At the HSE06 level, a P–Ga defect pair (P(Si)–Ga(Si)) in low quartz (silicon dioxide) (in its lowest form at each charge) (remark: the supercell may bias an open shell's anisotropy; not checked against measurements) shows a transition level above the valence band top at a hydrostatic volume change of -1.5% (+1/0) of 0.480 eV, a transition level above the valence band top at a hydrostatic volume change of +1.5% (+1/0) of 0.471 eV, a transition level above the valence band top at -2% biaxial strain in the (001) plane (+1/0) of 0.495 eV, a transition level above the valence band top at +2% biaxial strain in the (001) plane (+1/0) of 0.479 eV, a transition level above the valence band top at -1% strain under uniaxial stress along [100] in the most favourable orientation (+1/0) of 0.479 eV and a transition level above the valence band top at +1% strain under uniaxial stress along [100] in the most favourable orientation (+1/0) of 0.474 eV.
At the HSE06 level, a Mg–C defect pair (Mg(Hf)–C(O)) in HZO in #7 (an ordered alloy, in its lowest form at each charge) (remark: the supercell may bias an open shell's anisotropy; not checked against measurements) shows a transition level above the valence band top at a hydrostatic volume change of -1.5% (-1/-2) of 3.713 eV, a transition level above the valence band top at a hydrostatic volume change of +1.5% (-1/-2) of 3.670 eV, a transition level above the valence band top at -2% biaxial strain in the (001) plane (-1/-2) of 3.752 eV, a transition level above the valence band top at -1% strain under uniaxial stress along [100] (-1/-2) of 3.639 eV and a transition level above the valence band top at +1% strain under uniaxial stress along [100] (-1/-2) of 3.741 eV.